Computed values

According to LDA on r2SCAN+rVV10 geometries, a substrate-free Hf$_{0.5}$Zr$_{0.5}$O$_{2}$ film 6 cation layers thick, cut parallel to the (001) plane of the antipolar Pbca crystal (indexed on a 10.0 × 5.2 × 5.1 Å cell, Hf and Zr in alternate planes, bare, doped with 1 Ti for Hf per 53 Å² cell, dopants in the outermost cation layer) (remark: not checked against measurements) has an E$_{sol}$ (from rutile TiO$_{2}$, releasing m-HfO$_{2}$) of -0.564 eV per Ti and a ΔE$_{vac}$(doped) − ΔE$_{vac}$(undoped) with ΔE$_{vac}$ taken as dopant-side face minus far face of 0.08 eV.